{"compound": "amorphous Al2O3 with a surface fluorine density of 7.2 nm⁻²", "system": "Al atom (bonded to 3 Cl, and to F of the surface) of intact adsorbed AlCl3, surface coverage 0.90 nm⁻²", "method": "r²SCAN ΔSCF on r²SCAN+rVV10 geometries", "remark": "its lab check passed, but had no case like this; one small patch, and a learned potential made the glass; the surface is metastable, as it has a lower form; its calibration, in a metal, may not carry over; a bond of the surface opens", "Al 2p3/2 BE (vs. E_vac of the adsorbate-free surface, one-point calibration to experiment) [eV]": 81.73}
{"compound": "NiAl(110) (clean surface)", "system": "surface Al atom (bonded to 6 Ni and 3 Al, and to O of the adsorbate; 0.2 Å above the adsorbate-free surface's top heavy atom; one of 2 alike) beside intact adsorbed Si(OEt)4, surface coverage 1.08 nm⁻²", "method": "PBEsol ΔSCF on r²SCAN+rVV10 geometries", "remark": "its lab check passed, but had no case like this; partly dissociated, with a bond stretched by over 18%; its calibration, in a metal, may not carry over", "aluminum 2p3/2 electron binding energy below the Fermi level after calibration against a single experimental peak [eV]": 72.80}
{"compound": "RuAl(110) (clean surface)", "system": "surface Al atom (bonded to 6 Ru and 3 Al, and to Cl of the adsorbate; level with the adsorbate-free surface's top heavy atom) beside reacted HfCl4 (split into Cl3Hf (on Al and Ru) and Cl (on Al and Ru)), surface coverage 1.00 nm⁻²", "method": "r²SCAN ΔSCF on r²SCAN+rVV10 geometries", "remark": "its lab check passed, but had no case like this; its calibration, in a metal, may not carry over; other products may be lower", "aluminum 2p3/2 electron binding energy below the Fermi level after calibration against a single experimental peak [eV]": 72.42}
{"compound": "AlN(10-10) (clean surface)", "system": "surface Al atom (bonded to 3 N and H; 0.1 Å below the adsorbate-free surface's top heavy atom) beside reacted SiHMe3 (split into C2H7Si (on Al and N) and CH3 (on Al)), surface coverage 1.08 nm⁻²", "method": "r²SCAN ΔSCF on r²SCAN+rVV10 geometries", "remark": "its lab check passed, but had no case like this; its calibration, in a metal, may not carry over; other products may be lower", "Al 2p3/2 BE (vs. E_vac of the adsorbate-free surface, one-point calibration to experiment) [eV]": 77.92}
{"compound": "(101) surface of α-cristobalite SiO2 with a single-silanol density of 4.9 nm⁻²", "system": "Al atom (in C4H9AlO; bonded to O and C, and to 2 O of the surface) of the adsorbed product of the step O-AlMe(OiPr)* + H → O-Al(OiPr)(CH2)* + H2 (earlier: AlMe2(OiPr) monomer binds at O-H and loses Me as CH4), surface coverage 0.61 nm⁻²", "method": "HSE06 ΔSCF on r²SCAN+rVV10 geometries", "remark": "its lab check passed, but had no case like this; its calibration, in a metal, may not carry over; the product may have lower forms", "Al 2p3/2 BE (vs. E_vac of the adsorbate-free surface, one-point calibration to experiment) [eV]": 79.57}
{"compound": "clean Al(111) surface", "system": "surface Al atom (bonded to 6 Al, and to Cl of the adsorbate; 0.4 Å above the adsorbate-free surface's top heavy atom) beside reacted SiH2Cl2 (split into ClH2Si (on Al) and Cl (on Al)), surface coverage 0.91 nm⁻²", "method": "r²SCAN ΔSCF on r²SCAN+rVV10 geometries", "remark": "its lab check passed, but had no case like this; other products may be lower", "aluminum 2p3/2 electron binding energy below the Fermi level after calibration against a single experimental peak [eV]": 73.05, "aluminum 2p3/2 core-electron binding energy shift (ΔCEBE) from the same level in the substrate [eV]": 0.39, "initial-state term of ΔEB(Al 2p3/2) relative to the substrate line [eV]": 0.34, "Al 2p3/2 XPS shift due to final-state effects, measured from the substrate's own peak [eV]": 0.05}
{"compound": "pristine NiSi(010) in the Pnma setting with b as the smallest lattice parameter", "system": "Al atom (in CH3Al; bonded to C, and to Ni and 2 Si of the surface) of reacted AlHMe2 (split into CH4Al (on Ni and Si) and CH3 (on Si)), surface coverage 0.89 nm⁻²", "method": "RPBE ΔSCF on r²SCAN+rVV10 geometries", "remark": "its lab check passed, but had no case like this; the thin slab distorts; the surface is metastable, as it has a lower form; its calibration, in a metal, may not carry over; other products may be lower", "aluminum 2p3/2 electron binding energy below the Fermi level after calibration against a single experimental peak [eV]": 72.53}
{"compound": "amorphous InGaZnO4 with 6.9 OH per nm²", "system": "Al atom (bonded to 3 Cl, and to O of the surface) of intact adsorbed AlCl3, coverage 0.86 per nm²", "method": "r²SCAN ΔSCF on r²SCAN+rVV10 geometries", "remark": "its lab check passed, but had no case like this; one small patch, and a learned potential made the glass; the surface is metastable, as it has a lower form; its calibration, in a metal, may not carry over; a bond of the surface opens", "Al 2p3/2 BE (vs. E_vac of the adsorbate-free surface, one-point calibration to experiment) [eV]": 79.48}
{"compound": "clean Mo(110) surface", "system": "Al atom (in AlCl; bonded to Cl, and to 4 Mo of the surface) of reacted AlCl3 (split into AlCl (on Mo) and 2 × Cl (on Mo)), surface coverage 0.89 nm⁻²", "method": "RPBE ΔSCF on r²SCAN+rVV10 geometries", "remark": "its lab check passed, but had no case like this; its calibration, in a metal, may not carry over; other products may be lower", "aluminum 2p3/2 electron binding energy below the Fermi level after calibration against a single experimental peak [eV]": 72.55}
{"compound": "clean W(110) surface", "system": "Al atom (in C2H5Al; bonded to C, and to 4 W of the surface) of reacted AlEt3 (split into C2H5Al (on W) and 2 × C2H5 (on W)), surface coverage 0.88 nm⁻²", "method": "r²SCAN ΔSCF on r²SCAN+rVV10 geometries", "remark": "its lab check passed, but had no case like this; its calibration, in a metal, may not carry over; other products may be lower", "aluminum 2p3/2 electron binding energy below the Fermi level after calibration against a single experimental peak [eV]": 71.79}